{"compound": "NbPd2Pt", "space_group": "Pmmn", "method": "DFT-r2SCAN", "magnetic moment per atom [μ_B/atom]": 0.00}
{"compound": "Ag16 Al7 B8 Se32 Tl1", "space_group": "P4̄, #81", "method": "HSEsol", "magnetic moment per atom [μ_B/atom]": 0.00}
{"compound": "Br12 Sc2 Sn3", "space_group": "P2₁/m, #11", "method": "DFT-r2SCAN", "magnetic moment per atom [μ_B/atom]": 0.00}
{"compound": "Be1 Mg2 Te4 Zn1", "space_group": "Pc, #7", "method": "r2SCAN+rVV10", "magnetic moment per atom [μ_B/atom]": 0.00}
{"compound": "Ga3 Ir8 Li3 Sn5 Ta8", "space_group": "R3m, #160", "method": "DFT-r2SCAN", "magnetic moment per atom [μ_B/atom]": 0.00}
{"compound": "TaPd24Cu2Zn10Al11", "space_group": "P-3m1", "method": "DFT-r2SCAN", "magnetic moment per atom [μ_B/atom]": 0.00}
{"compound": "Ag2Ga2SeS3", "space_group": "C2", "method": "r2SCAN+rVV10", "magnetic moment per atom [μ_B/atom]": 0.00}
{"compound": "C3 Ta2 Zr1", "space_group": "C2/m, #12", "method": "DFT-r2SCAN", "magnetic moment per atom [μ_B/atom]": 0.00}
{"compound": "TeSe2", "space_group": "P-3m1", "method": "r2SCAN+D4", "magnetic moment per atom [μ_B/atom]": 0.00}
{"compound": "ordered K₁.₅Li₂.₅Bi", "space_group": "P3̄m1, #164", "method": "DFT-PBEsol", "magnetic moment per atom [μ_B/atom]": 0.00}
{"compound": "SrGeO3", "space_group": "Pm-3m", "method": "DFT-r2SCAN", "magnetic moment per atom [μ_B/atom]": 0.00}
{"compound": "ordered Sr₂Sn₀.₅Si₀.₅", "space_group": "R3̄m, #166", "method": "DFT-HSE06", "magnetic moment per atom [μ_B/atom]": 0.00}
{"compound": "Al1 Br6 Ni1 Tl1", "space_group": "P1̄, #2", "method": "DFT-r2SCAN", "remark": "the magnetic order is undecided", "magnetic moment per atom [μ_B/atom]": 0.22}
{"compound": "K3 Nb1 O6 Sr2", "space_group": "Fddd, #70", "method": "DFT-r2SCAN", "magnetic moment per atom [μ_B/atom]": 0.00}
{"compound": "Cu1 Ni17 Se3 Sn4 Te1", "space_group": "P4mm, #99", "method": "DFT-r2SCAN", "remark": "the magnetic order is undecided", "magnetic moment per atom [μ_B/atom]": 0.03}
{"compound": "ZnGeO3", "space_group": "P4/mbm", "method": "r2SCAN+rVV10", "magnetic moment per atom [μ_B/atom]": 0.00}
{"compound": "Gd1 Ni1 O2", "space_group": "C2/m, #12", "method": "r2SCAN+U", "magnetic moment per atom [μ_B/atom]": 0.00}
{"compound": "B2 Cr1 O6 Ti1", "space_group": "R3̄, #148", "method": "r2SCAN+U", "magnetic moment per atom [μ_B/atom]": 0.00}
{"compound": "Hf2Bi2N", "space_group": "P-3m1", "method": "DFT-r2SCAN", "magnetic moment per atom [μ_B/atom]": 0.00}
{"compound": "Ba2CdO3", "space_group": "Immm", "method": "r2SCAN+rVV10", "magnetic moment per atom [μ_B/atom]": 0.00}
{"compound": "ordered In₀.₅Ga₀.₅Sb", "space_group": "Pna2₁, #33", "method": "r2SCAN+rVV10", "magnetic moment per atom [μ_B/atom]": 0.00}
{"compound": "Fe1 Mn4 V5", "space_group": "R3̄m, #166", "method": "DFT-r2SCAN", "magnetic moment per atom [μ_B/atom]": 0.18}
{"compound": "germanium(IV) nitride (Ge₃N₄)", "space_group": "R3c, #161", "method": "DFT-r2SCAN", "magnetic moment per atom [μ_B/atom]": 0.00}
{"compound": "F7 Nb1 Pb1", "space_group": "Pa3̄, #205", "method": "DFT-r2SCAN", "magnetic moment per atom [μ_B/atom]": 0.00}